Sr5MgGa2 (I4/mcm) | DFT-r2SCAN | magnitude of C<sub>Q</sub>(Ga): 25.9 MHz | highest-frequency Ga NQR line: 13.3 MHz
Rb<sub>2</sub>RuO<sub>2</sub>F<sub>4</sub> (C2/m, monoclinic) | DFT-r2SCAN | formation energy from the elements: -2.16 eV per atom
Na<sub>2</sub>Y(CO<sub>3</sub>)<sub>2</sub>(OH) (C2/c, monoclinic) | r2SCAN+rVV10 | C<sub>11</sub>: 77.8 GPa | C<sub>12</sub>: 33.3 GPa | C<sub>13</sub>: 31.1 GPa | C<sub>22</sub>: 119 GPa | C<sub>23</sub>: 40.1 GPa | C<sub>33</sub>: 80.1 GPa
Cs3BiSb2O6 (P-3m1) | DFT-HSE06 | computed E<sub>g</sub>: 2.30 eV
Ba<sub>2</sub>Be<sub>2</sub>PuO<sub>6</sub> (R-3m, rhombohedral) | DFT-r2SCAN | shortest Be–O bond length: 1.54 Å | shortest Pu–O bond length: 2.23 Å | shortest Ba–O bond length: 2.88 Å
Rb4BaU3O12 (Im-3m) | DFT-r2SCAN | η<sub>Q</sub>(U): 0.00
C22H28N4O6 (P-1) | r2SCAN+rVV10 | 2p orbital population per N atom (occupied states): 3.7 | centre of gravity of the occupied N 2p states with respect to the top of the valence band: -4.37 eV
AuSnNb<sub>2</sub>S<sub>4</sub> (P-3m1, trigonal) | DFT-r2SCAN | partial DOS of Au 5d states at E<sub>F</sub> per eV and Au atom: 0.011 | partial DOS of Sn 5s states at E<sub>F</sub> per eV and Sn atom: 0.089 | partial DOS of Sn 5p states at E<sub>F</sub> per eV and Sn atom: 0.27 | partial DOS of Nb 4d states at E<sub>F</sub> per eV and Nb atom: 0.52 | partial DOS of S 3p states at E<sub>F</sub> per eV and S atom: 0.068
V<sub>6</sub>Mo<sub>5</sub>Sn (Immm, orthorhombic), tin-119 Mössbauer spectra | DFT-r2SCAN | δ(Sn) relative to CaSnO<sub>3</sub> or SnO<sub>2</sub>: 1.37 mm/s | Sn quadrupole splitting: -0.24 mm/s | tin electric field gradient (V<sub>zz</sub>): 2.92 ×10²¹ V/m² | η<sub>Q</sub>(Sn): 0.15
CsZn2TlSb2 (P-3m1, No. 164) | r2SCAN+rVV10 | VB1–VB2 splitting: 0.07 eV
KSrF3 (Pnma) | r2SCAN shifted to the HSE06 gap | energy at which direct absorption first reaches 1 per micrometre: 8.51 eV | computed onset energy in excess of the band gap E<sub>g</sub>: 0.04 eV | energy at which direct absorption first reaches 10 per micrometre: 9.18 eV | 589 nm absorption coefficient due to k-conserving transitions: 0.00 per μm | photovoltaic efficiency limit of a 0.5 μm film from direct optical transitions: 0.0 %
ScZrNiZn (F-43m, cubic) | DFT-r2SCAN | reflectivity (450 nm): 45 % | reflectivity (550 nm): 43 % | reflectivity (633 nm): 38 % | reflectivity (650 nm): 39 %
Sr3CaPt2 (C2/m) | DFT-r2SCAN | C<sub>44</sub>: 11.5 GPa | C<sub>55</sub>: 12.7 GPa | C<sub>66</sub>: 22.0 GPa | C<sub>15</sub>: 1.0 GPa | C<sub>25</sub>: -0.3 GPa | C<sub>35</sub>: 8.1 GPa
Na<sub>3</sub>Li<sub>3</sub>MnCl<sub>8</sub> (R-3m, rhombohedral) | r2SCAN+U | valence-band hole effective mass within the ab plane: 2.5 m_e | c-axis hole effective mass: 4.3 m_e
Ra2PtH4 (I4/mmm) | DFT-r2SCAN | 5d orbital population per Pt atom (occupied states): 9.4 | centre of gravity of the occupied Pt 5d states with respect to the top of the valence band: -0.89 eV | 1s orbital population per H atom (occupied states): 1.5 | centre of gravity of the occupied H 1s states with respect to the top of the valence band: -1.83 eV
Ni<sub>3</sub>PtSe<sub>8</sub> (R-3m, rhombohedral) | r2SCAN+rVV10 | incompressibility: 47 GPa